Simulation summary

| Formula | Space group | System | Theory | Remark | Result |
|---|---|---|---|---|---|
| reaction 3 Mo(CO)6(g) + 2 SiH2Cl2(g) → Mo3Si(s) + SiCl4(g) + 18 CO(g) + 2 H2(g) | - | - | rev-vdW-DF2 | this method missed its lab check, putting depositions too far uphill | electronic reaction energy 13.82 eV; reaction free energy with each gas at 1 bar (200 °C) 2.19 eV; reaction free energy with each gas at 1 bar (300 °C) -0.01 eV; reaction free energy with each gas at 1 bar (400 °C) -2.18 eV |
| clean (100) surface of TiN | - | reaction nPrCOOH → C4H7O2* + H* (by O-H scission, with the H going to the surface's N; nPrCOOH = butanoic acid), 1.16 nm² supercell | r2SCAN+rVV10 | not checked against measurements | reaction energy (from the separated reactants to the adsorbed products) -1.93 eV |
| Ru(0001) with one hcp-bound O atom per four top-layer Ru atoms (2×2 periodicity) | - | N atom (bonded to 3 C, and to Ru of the surface; one of 2 alike) of intact adsorbed 1,3-dimethylimidazol-2-ylidene, surface coverage 0.99 nm⁻² | r2SCAN ΔSCF on r2SCAN+rVV10 geometries | its lab check passed, but had no case like this; a bond of the surface opens | core-level N 1s binding energy (from the Fermi level, calibrated to one measured line) 400.52 eV |
| dissociation of MoF3Cl⁻ into MoF3⁻ and Cl in the gas phase | - | - | ωB97M-V//ωB97X-D3(BJ) | not checked against measurements; a ground state's spin is unsure | dissociation energy at 0 K 4.58 eV |
| amorphous ternary oxide containing gallium and zinc in a mole ratio of 1 to 5 | - | O atom (bonded to 1 Ga and 2 Zn; 2.93 Å from the defect) at an O vacancy (charge +2; the missing O was bonded to 1 Ga and 3 Zn; nearest metals Zn at 2.1 Å, Zn at 2.2 Å, Zn at 2.3 Å, Ga at 2.4 Å and Zn at 3.5 Å) | LAK on r2SCAN geometries | such values missed their lab check; a learned potential made the glass; includes a lasting rearrangement of the glass | quadrupole coupling C_Q of ¹⁷O 4.70 MHz |
| α-alumina | - | tin-for-aluminum substitution, charge 0, spin 1/2, about C3 symmetry, nucleus: O with 4 Al at 1.82 to 2.00 Å, 4.21 Å from the atom with the most spin, mean of 3 alike | PBEsol on HSE06 geometries | this charge is never the stable one; the sign means little, as η is near 1 | quadrupole coupling eQVzz/h of ¹⁷O -2.02 MHz |
| clean (110) surface of molybdenum | - | reaction [O]* + Mo(CO)6 → [O]Mo(CO)5* + CO at a full inhibitor layer of butanoic acid (bound by nPrCOOH → C4H7O* + O* + ½ H2; 3.9 per nm²), 1.54 nm² supercell | r2SCAN+rVV10 | an unconfirmed saddle | reacting Mo-O distance at the transition state 2.30 Å; reacting Mo-C distance at the transition state 2.96 Å |
| bare W(110) | - | MoCl5 adsorbed on a full inhibitor layer of trichloro(propyl)silane (bound by Si(nPr)Cl3 → SiC3H7* + 3 Cl*; 1.3 per nm²), 1.48 nm² cell, gas at 10 Pa | transition-state theory on optB88-vdW//r2SCAN+rVV10 | not checked against measurements; the inhibitors move aside, over an unknown barrier; with estimated vibrations | log10 of the equilibrium fractional coverage by the intact molecule, ignoring reactions (400 °C) 0.0 |
| single molybdenum adatom at an A-type step, with its square microfacet, on Cu(111) | - | - | transition-state theory on RPBE with r2SCAN+rVV10's prefactor | the same calculation in r2SCAN+rVV10 missed its lab check on barriers; the adatom is metastable, as it's lower once it enters or rearranges the surface; only a scale, as the barrier is under 3 kT | rate per path of hopping on the terrace (25 °C) 2.5e+11 s⁻¹; rate per path of hopping on the terrace (100 °C) 3.3e+11 s⁻¹; rate per path of hopping on the terrace (250 °C) 4.6e+11 s⁻¹; rate per path of hopping on the terrace (400 °C) 5.6e+11 s⁻¹ |
| CoSi | P213 | In on Si's site | PBEsol + defect scattering theory | not checked against measurements; only the initial slope, as a whole at.% may add far less | residual resistivity in the dilute limit 123 μΩ cm per at.% |
| amorphous In-Ga oxide (In:Ga = 1:2) | - | Ga atom (bonded to 5 O; to 6 O without the defect; 2.21 Å from the defect) at an O vacancy holding two H (charge +2; as one H on metal and a hydroxyl; the missing O was bonded to 4 Ga; nearest metals Ga at 1.8 Å, Ga at 2.0 Å, Ga at 2.2 Å, Ga at 2.2 Å and Ga at 3.3 Å) | HSE06 on r2SCAN geometries | such values missed their lab check; a learned potential made the glass | quadrupole coupling C_Q of ⁷¹Ga 20.0 MHz |
| cadmoselite (cadmium selenide) | - | arsenic-for-cadmium substitution | DD-RSH-CAM | - | distance from the As atom to its nearest neighbour, Se (charge 0) 2.58 Å; displacement of the As atom from the lattice site (charge 0) 0.69 Å |
| free pair of neutral fluorine and iodine atoms | - | lowest electronic state found, relative to the separated-atom limit | scalar-relativistic PBE0 | not checked against measurements | interaction energy (0.2 Å apart) 8659.1 eV; interaction energy (0.25 Å apart) 5332.7 eV; interaction energy (0.3 Å apart) 3522.6 eV; interaction energy (0.35 Å apart) 2454.6 eV; interaction energy (0.4 Å apart) 1758.1 eV; interaction energy (0.45 Å apart) 1272.8 eV |
| amorphous ternary oxide containing indium and zinc in a mole ratio of 1 to 5 | - | Zn atom (bonded to 4 O; 2.70 Å from the defect) at interstitial H (charge +1; as a hydroxyl; nearest metals Zn at 2.5 Å, Zn at 2.5 Å, Zn at 2.5 Å, Zn at 2.6 Å and Zn at 2.7 Å) | HSE06 on r2SCAN geometries | such values missed their lab check; a learned potential made the glass | quadrupole coupling C_Q of ⁶⁷Zn 18.3 MHz |
| molecular H2 trapped interstitially in an amorphous In/Ga/Zn oxide, In:Ga:Zn = 10:1:1 | - | mean of void-adjacent sites | DD-PBE0 + transition-state theory with r2SCAN prefactors | a learned potential made the glass; not checked against measurements | log10 of the lowest-barrier hop's rate per second (charge 0, from H2 to one H on metal and a hydroxyl, at 100 °C) 7.1; log10 of the lowest-barrier hop's rate per second (charge 0, from H2 to one H on metal and a hydroxyl, at 250 °C) 8.5; log10 of the lowest-barrier hop's rate per second (charge 0, from H2 to one H on metal and a hydroxyl, at 400 °C) 9.2 |
| free pair of neutral fluorine and platinum atoms | - | lowest state identified, atoms colliding head-on, vs. initial relative kinetic energy | scalar-relativistic r2SCAN | not checked against measurements | distance of closest approach (at 1000 eV) 0.507 Å; distance of closest approach (at 3000 eV) 0.3453 Å |
| an isolated pair of neutral V and Ge atoms | - | lowest electronic state found, relative to the separate atoms | scalar-relativistic CCSD(T) | not checked against measurements; less sure, as one determinant describes the pair poorly | interaction energy (1.2 Å apart) 40.48 eV; interaction energy (1.3 Å apart) 25.55 eV; interaction energy (2.2 Å apart) -1.312 eV |
| Hf0.5Zr0.5O2 (polar orthorhombic, No. 29) doped with La and P on 6.25% and 6.25% of the cation sites respectively | - | unstressed, one Hf14Zr14La2P2O64 special quasi-random structure, single-domain, long axis labelled 1, positive 3 along the polarization relative to the fluorite parent phase | DFT-HSE06 | not checked against measurements; the polar phase is strongly distorted; a more distorted form of the stress-free polar phase is lower | elastic constant C11 207 GPa; elastic constant C22 304 GPa; elastic constant C33 339 GPa; elastic constant C23 125 GPa; elastic constant C13 63 GPa; elastic constant C12 123 GPa |
| the gas-phase dissociation tBu-amd⁺ (rearranged) → (CH3)3CNCNC(CH3)3 + CH3⁺ | - | parent molecule: the neutral radical of the N,N'-di-tert-butylacetamidinato ligand | ωB97M-V//ωB97X-D3(BJ) | not checked against measurements | dissociation energy at 0 K 5.24 eV |
| surface decomposition of CH2C(C)CH2* to CH2C(C)CH* + H* on the Si termination of tetragonal-phase MoSi2(112) | - | - | optB88-vdW//rev-vdW-DF2 | not checked against measurements; the surface itself rearranges | reaction energy (each species adsorbed separately) -0.16 eV |
| YAG (YAG) | #230 | tin-for-yttrium substitution | r2SCAN with HSE06 band edges | such peaks were too low in GaN; this method missed its lab check on levels | emission peak if radiative (hole capture at charge -1) 2.79 eV |
| amorphous SiO2 with 4.1 OH per 100 Å² of surface | - | reaction C4H10O3P* + H* → BuPO3H2 at a full inhibitor layer of butylphosphonic acid (bound by BuPO3H2 + OH* → PC4H10O3* + H2O; 3.4 per nm²), 1.45 nm² supercell | r2SCAN+rVV10 | this method missed its lab check on layers' densities and losses; one patch of a glass that a learned potential made; the slab has a lower form | activation barrier 2.30 eV |
| gaseous PH2(OMe) | - | name: methoxyphosphine | ωB97M-V//ωB97X-D3(BJ) | - | P 3p share of the orbital emptied by vertical ionization 64 %; P 3s share of the orbital emptied by vertical ionization 15 %; H 1s share of the orbital emptied by vertical ionization 11 %; O 2p share of the orbital emptied by vertical ionization 5 %; root-mean-square radius of the orbital emptied by vertical ionization 1.5 Å |
| gas-phase reaction Mo(C2Me2)(CO)5 → Mo(CO)5 + butyne | - | C2Me2: 2-butyne, butyne: 2-butyne | PBE0-D3(BJ) | this method missed its lab check | bond dissociation enthalpy at 298 K 107.1 kJ/mol; reaction entropy at 298 K and 1 bar 162 J/(mol K) |
| surface reaction Si3H8(a) → SiH3SiH2(a) + SiH3(a) over Si-terminated IrSi(011) (axes b < a < c) | - | - | harmonic transition-state theory on optB88-vdW//rev-vdW-DF2 | the same calculation in rev-vdW-DF2 missed its lab check on barriers; an adsorbate has partly split; it probably has a faster way to split; only an estimate, as no saddle converged | log10 of the backward rate constant in s⁻¹ (300 °C, per site at unit coverages) -11.3 |
| AlN | P63mc | ordered alloy with Ga on 1 of 4 Al sites, wurtzite structure, neutral Al3GaN4 cell of symmetry P3m1, Ga fills whole (0001) planes, in tension along [0001], other stresses relaxed | DFT-r2SCAN | - | distance between the Ga-N neighbours that the load stretches most (at 12.5% tensile strain) 2.195 Å; distance between the Ga-N neighbours that the load stretches most (at 15% tensile strain) 2.305 Å; distance between the Ga-N neighbours that the load stretches most (at 16.2% tensile strain) 2.365 Å; distance between the Ga-N neighbours that the load stretches most (at 17.5% tensile strain) 2.447 Å |
| gas-phase dissociative ionization e⁻ + ZnCl(hmds) → ZnCl⁺ + hmds + 2 e⁻ | - | hmds: bis(trimethylsilyl)amido | r2SCAN-D4//ωB97X-D3(BJ) | not checked against measurements | thermochemical threshold energy at 0 K 12.88 eV |
| dissociation of cyclo[C(CH3)(SiCl2)CHCHCHCH]* into cyclo[C(CH3)(SiCl)CHCHCHCH]* and Cl* on Sc/Si-terminated ScSi(010) (c < a < b setting) | - | - | harmonic transition-state theory on optB88-vdW//rev-vdW-DF2 | the same calculation in rev-vdW-DF2 missed its lab check on barriers; the program warned about an electronic state; a lower minimum than the products' lies just after the saddle | log10 of the backward rate constant in s⁻¹ (300 °C, per site at unit coverages) 12.4 |
| Rh(C2H4)2Cp adsorbed on Rh(111) precovered with 5.7 NH per nm² | - | 1.57 nm² cell | optB88-vdW//rev-vdW-DF2 | the same calculation in rev-vdW-DF2 missed its lab check on clean surfaces; it binds differently on the clean surface | change in adsorption energy from the clean surface (positive if weaker) 0.34 eV |
| the gas-phase dissociative ionization e⁻ + InMe2(dmae) → InMe2 + dmae⁺ (rearranged) + 2 e⁻ | - | dmae: 2-dimethylaminoethoxo | PBE0-D3(BJ)//ωB97X-D3(BJ) | not checked against measurements | thermochemical threshold energy at 0 K 8.82 eV |
| ScF3(100) at its sixfold site | - | reaction Sc(acac)2* + F* → Sc vacancy + ScF(acac)2(g) at a top Sc atom (originally bonded to 6 F), 1.62 nm² cell | ωB97M-V//r2SCAN+rVV10 | not checked against measurements; a state may be metastable; crowded by its periodic images; includes a rearrangement of the surface; the vacancy's form may be peculiar to r2SCAN+rVV10 | desorption energy of the etch product 4.27 eV |
| gas-phase dissociative ionization e⁻ + Ir(CO)(CNMe) → Ir(CO)⁺ + CNMe + 2 e⁻ | - | CNMe: methyl isocyanide | ωB97M-V//ωB97X-D3(BJ) | not checked against measurements | thermochemical threshold energy at 0 K 10.68 eV |